Computed values

With SevenNet-l3i5 (machine-learned potential), we obtain for a Mo-on-Cr substitution ($\mathrm{Mo_{Cr}}$) in LaCr$_2$Si$_2$C [P4/mmm] (1 of 8 replaced) a substitution energy E$_{sub}$ of -0.02 eV. Calculations on a vanadium-on-Si substitution (site 1 of 2) in B$_3$Si [Imma] (1 of 8 replaced) with r²SCAN+rVV10 yield a substitution energy E$_{sub}$ of 2.43 eV. With MS2, we obtain for a Hf-on-Te substitution ($\mathrm{Hf_{Te}}$) in alpha-TeO$_2$ (1 of 8 replaced) (remark: doubtful: it includes the strain energy of another functional's geometry) a substitution energy E$_{sub}$ of -6.86 eV. With MS-PBEl, we obtain for a Ge-on-Cu substitution ($\mathrm{Ge_{Cu}}$) in B2 PdCu [Pm$\bar{3}$m] (1 of 16 replaced) (remark: doubtful: it includes the strain energy of another functional's geometry) a substitution energy E$_{sub}$ of -2.31 eV. Calculations on a Zn-on-Sn substitution ($\mathrm{Zn_{Sn}}$) in cassiterite (SnO$_2$) (1 of 8 replaced) with HSE06 (remark: doubtful: it includes the strain energy of another functional's geometry) yield a substitution energy E$_{sub}$ of 6.23 eV. Calculations on a La-on-Ca substitution ($\mathrm{La_{Ca}}$) in CaY$_2$ZrAs$_4$ [P2/m] (1 of 4 replaced) with BEEF-vdW (remark: doubtful: it includes the strain energy of another functional's geometry) yield a substitution energy E$_{sub}$ of -0.75 eV. Calculations on an In-on-Pd substitution ($\mathrm{In_{Pd}}$) (site 4 of 5) in TaFePd$_{14}$ [P4/mmm] (1 of 28 replaced) with r²SCAN+rVV10 (remark: doubtful: it includes the strain energy of another functional's geometry) yield a substitution energy E$_{sub}$ of -0.67 eV. With MACE-MPA-0 (machine-learned potential), we obtain for a Se-on-As substitution ($\mathrm{Se_{As}}$) in In$_2$Ga$_5$As$_2$Sb$_5$ [Imm2] (1 of 4 replaced) a substitution energy E$_{sub}$ of -0.19 eV. Calculations on Nb substituting for Ti in HfTiB4 [I-4m2] (1 in 9) with r2SCAN yield a substitution energy E$_{sub}$ of 0.57 eV. Calculations on Ga substituting for Zn in ZnInGeAs3 [Cm] (1 in 6) with PBEsol yield a substitution energy E$_{sub}$ of 0.00 eV. Calculations on a Na-on-Si substitution ($\mathrm{Na_{Si}}$) (site 2 of 2) in Pd$_2$Si [P31m] (1 of 9 replaced) with PBEsol yield a substitution energy E$_{sub}$ of 2.30 eV. Calculations on a Bi-on-Te substitution ($\mathrm{Bi_{Te}}$) (site 2 of 2) in LaY$_2$In$_3$Te$_6$ [C2/m] (1 of 18 replaced) with r²SCAN+SOC (remark: doubtful: it includes the strain energy of another functional's geometry) yield a substitution energy E$_{sub}$ of 1.65 eV.